First-principles data

1. GaZrF5 (P21/c): DFT-HSE06 electronic dielectric constant 2.93, optical refractive index 1.71, optical birefringence 0.075, normal-incidence reflectance below the band gap 0.069, electronic polarisability 9.35 Å³ per formula unit
2. Ba3P4O13 (P-1): DFT-r2SCAN constant-volume specific heat capacity at 298 K 0.451 kJ/(kg K)
3. MnPtS4 (C2/m), at T = 600 K: r2SCAN+rVV10 median phonon group velocity (heat-carrying modes, κ_max direction) 2.5 km/s, median phonon scattering time for heat-carrying modes in the direction of best heat conduction 16 ps
4. RbGaCr2O8 (C2/m): DFT-r2SCAN root-mean-square displacement of rubidium atoms along a at 298 K 0.181 Å, rms vibrational amplitude of Rb in the b direction at 298 K 0.151 Å, √⟨u_c²⟩ of Rb at 298 K 0.117 Å, root-mean-square displacement of gallium atoms along a at 298 K 0.096 Å, rms vibrational amplitude of Ga in the b direction at 298 K 0.080 Å, √⟨u_c²⟩ of Ga at 298 K 0.110 Å
5. Cu2Te2Se5 (C2/m): r2SCAN + spin-orbit coupling (remark: The undoped crystal's own electrons and holes change the coefficient by 10 μV/K or more up to 10²¹ per cm³ at 300 K, up to 10²¹ at 600 K and up to 10²¹ at 900 K, and the second set's often at heavier doping and lower temperature too. Those values hang on the overlap, and on giving electrons and holes the same relaxation time. r2SCAN can close a real gap) undoped Seebeck coefficient along the best-conducting direction at room temperature -6 uV/K, undoped Seebeck coefficient along the best-conducting direction at 600 K -24 uV/K, undoped Seebeck coefficient along the best-conducting direction at 900 K -31 uV/K, intrinsic Seebeck coefficient along the second most conductive axis at room temperature 66 uV/K, intrinsic Seebeck coefficient along the second most conductive axis at 600 K 82 uV/K, intrinsic Seebeck coefficient along the second most conductive axis at 900 K 86 uV/K
6. Mg2TeSe (R3m): r2SCAN and r2SCAN+rVV10 maximum Pockels coefficient r_max 0.81 pm/V, maximum electro-optic figure of merit n³r 8.15 pm/V, maximum electro-optic figure of merit n³r/ε (ε along the field) 1.15 pm/V
7. Sc2Se3 (R-3), hole transport: r2SCAN + spin-orbit coupling (remark: The undoped crystal's own electrons and holes change the coefficient by 10 μV/K or more up to 10¹⁸ per cm³ at 900 K, and the second set's often at heavier doping and lower temperature too. Those values hang on the gap, and on giving electrons and holes the same relaxation time. r2SCAN usually makes a gap too narrow. HSE06 gives these bands a gap of 1.68 eV) Seebeck coefficient α for a doping density of 1e+18/cm³ at 900 K 584 uV/K, Seebeck coefficient α for a doping density of 1e+19/cm³ at 900 K 406 uV/K, Seebeck coefficient α for a doping density of 1e+20/cm³ at 900 K 223 uV/K, Seebeck coefficient α for a doping density of 1e+21/cm³ at 900 K 94 uV/K
8. Si2ON2 (Cmc21), at T = 300 K: DFT-r2SCAN 100 × F_cubic/F_harmonic at classical thermal displacements 11, percentage of the inverse lifetime of heat-carrying phonons due to four-phonon collisions 5, wave-like tunneling share of κL in percent 0.00
9. LaPdSb2 (P4/nmm): DFT-r2SCAN plasma energy ħω_p 3.7 eV, RMS Fermi speed 0.43 ×10⁶ m/s, ħω_ln 5.1 meV, ħω̄_2 8.2 meV, electron-phonon coupling constant λ times mean square phonon energy 110 meV², median phonon energy weighted by α²F(ω)/ω 4.0 meV
10. BaLaMgRuO6 (I-4): r2SCAN and HSE06 (remark: has imaginary modes) electronic dielectric constant 5.01, optical refractive index 2.24, optical birefringence 0.022, normal-incidence reflectance below the band gap 0.146, electronic polarisability 17.3 Å³ per formula unit, highest polar longitudinal optical phonon frequency 706 cm⁻¹
11. Ta2Rh2GaSb (I-42d): DFT-r2SCAN frequency of the most intense IR-active phonon 227 cm⁻¹, integrated IR intensity (strongest peak) 800 km/mol, total integrated IR intensity 2435 km/mol, highest polar longitudinal optical phonon frequency 268 cm⁻¹
12. BaPr2PdO5 (P4/mbm): DFT-r2SCAN (remark: 4f levels left out) theoretical smallest valence-to-conduction band separation at the same k-point 2.74 eV
13. BiSiF7 (P21): DFT-r2SCAN root-mean-square displacement of fluorine atoms along a at 298 K 0.124 Å, rms vibrational amplitude of F in the b direction at 298 K 0.131 Å, √⟨u_c²⟩ of F at 298 K 0.115 Å
14. Mg3HgO4 (Pmn21): DFT-r2SCAN frequency of the most intense IR-active phonon 402 cm⁻¹, integrated IR intensity (strongest peak) 521 km/mol, total integrated IR intensity 4362 km/mol, highest polar longitudinal optical phonon frequency 662 cm⁻¹
15. FrY3F10 (Fm-3m): DFT-r2SCAN E_form -4.26 eV per atom
16. BiTeI (P3m1), at 600 K: r2SCAN+rVV10 single-grain lattice thermal conductivity κl (a axis, 100 nm grain) 1.2 W m-1 K-1, lattice contribution to the thermal conductivity along b within one grain of size 100 nm 1.2 W m-1 K-1, c-axis lattice thermal conductivity of a single 100 nm grain 0.26 W m-1 K-1
17. AgBiO3 (R-3): DFT-r2SCAN theoretical energy gap including spin-orbit interaction 0.00 eV [lab value: optical gap 0.8 eV (diffuse reflectance)]
18. TiNb3Ga2C2 (P3m1): DFT-r2SCAN resistivity at room temperature with current parallel to a 25 micro-ohm cm, electrical resistivity along the c axis at room temperature 67 micro-ohm cm
19. PtGeSeS2 (C2/m), at 300 K: r2SCAN+rVV10 phonon thermal conductivity (κph) 16 W m-1 K-1, lattice thermal conductivity κ_pure of isotopically pure material 17 W m-1 K-1, lattice thermal conductivity at a crystallite size of 100 nm 8.5 W m-1 K-1, phonon thermal diffusivity Dph 9.9 mm²/s, volumetric heat capacity at constant volume 1.65 MJ/(m³ K), heat-capacity-weighted anharmonic linewidth-to-frequency ratio in percent 0.59
20. BaSc2O(BO3)2 (R32): DFT-r2SCAN static dielectric constant κ 6.4
21. CdS (P63mc): r2SCAN+rVV10 mean force-constant self-term for Cd 99 N/m, mean force-constant self-term for S 127 N/m
22. LiTa3O8 (C2/c), electrons: r2SCAN + spin-orbit coupling peak τ-scaled power factor σS²/τ at room temperature 10 ×10¹⁰ W/(m K² s), peak τ-scaled power factor σS²/τ at 600 K 21 ×10¹⁰ W/(m K² s), peak τ-scaled power factor σS²/τ at 900 K 25 ×10¹⁰ W/(m K² s)
23. ZrNiSi (Pnma), hole transport: HSE06 + spin-orbit coupling Seebeck coefficient α for a doping density of 1e+18/cm³ at 600 K -35 uV/K, Seebeck coefficient α for a doping density of 1e+19/cm³ at 600 K -34 uV/K, Seebeck coefficient α for a doping density of 1e+20/cm³ at 600 K -24 uV/K, Seebeck coefficient α for a doping density of 1e+21/cm³ at 600 K 48 uV/K
24. half-Heusler TiNiGe (F-43m), at 300 K: DFT-r2SCAN median mean free path of heat-carrying phonons 51 nm, median vg of heat-carrying phonons 3.4 km/s, median phonon lifetime (heat-carrying modes) 13 ps
25. ErAgSn (P63mc): DFT-HSE06 intrinsic σ/τ at room temperature 92 ×10¹⁸ per Ω m s, intrinsic σ/τ at 600 K 92 ×10¹⁸ per Ω m s, intrinsic σ/τ at 900 K 93 ×10¹⁸ per Ω m s
26. TlClO4 (Pnma), n-type carriers: r2SCAN + spin-orbit coupling (S²σ/τ)_max at room temperature subject to abs(S) ≥ 100 μV/K 12 ×10¹⁰ W/(m K² s)
27. NbS2 (R-3m): r2SCAN+rVV10 shortest Nb–S distance 2.48 Å
28. YRu2Ge2 (I4/mmm): DFT-r2SCAN square root of the per-axis mean-square displacement (MSD) of Y at 0 K 0.043 Å, square root of the per-axis mean-square displacement (MSD) of Ru at 0 K 0.033 Å, square root of the per-axis mean-square displacement (MSD) of Ge at 0 K 0.037 Å
29. CuNb3O8 (P21/c): HSE06 + spin-orbit coupling (remark: The electrons are so heavy that they may hop rather than move in bands, which the calculation assumes) intrinsic carrier concentration at 900 K 3.7e+16 cm⁻³
30. Li4(OH)3Cl (P21/m), n-type carriers: r2SCAN + spin-orbit coupling Seebeck coefficient α for a doping density of 1e+18/cm³ at 900 K -574 uV/K, Seebeck coefficient α for a doping density of 1e+19/cm³ at 900 K -377 uV/K, Seebeck coefficient α for a doping density of 1e+20/cm³ at 900 K -190 uV/K
31. GeAsP (P21), holes: HSE06 + spin-orbit coupling Seebeck coefficient α for a doping density of 1e+18/cm³ at 900 K 698 uV/K, Seebeck coefficient α for a doping density of 1e+19/cm³ at 900 K 501 uV/K, Seebeck coefficient α for a doping density of 1e+20/cm³ at 900 K 306 uV/K, Seebeck coefficient α for a doping density of 1e+21/cm³ at 900 K 133 uV/K
32. Ti3GaC2 (P63/mmc): DFT-r2SCAN pressure derivative of the highest mode frequency 3.8 cm-1/GPa, Grüneisen parameter of the highest-frequency mode 0.97, smallest Gruneisen parameter of phonon modes at 50 cm-1 and above 0.96, B 171 GPa